First-principles data

## Sb6S2Se3Te4 (Cm)
DFT-LDA results
remark: doubtful: it includes the strain energy of another functional's geometry
E<sub>form</sub>: -0.20 eV per atom

## tetragonal Ti<sub>2</sub>Nb<sub>2</sub>Co<sub>5</sub>Ni (P4/mmm, #123), -0.75% uniaxial strain along [110]
DFT (PBE) results
density of states within about 0.2 eV of the Fermi energy: 1.076 states/eV per atom
spin polarisation in the vicinity of the Fermi level: 12.98 %
maximum local spin moment: 1.143 Bohr magnetons
E(ε) − E(0): 0.466 meV/atom
uniaxial stress σ (positive in tension): -1.450 GPa